First-principles data

Compound  Symmetry  Functional  Bulk elastic modulus [GPa]
Ag₃Cl₂Br  I4/mmm, #139  DFT (PBE)  41
MoNbCN  P3m1  PET-OMAD-S (machine-learned potential)  317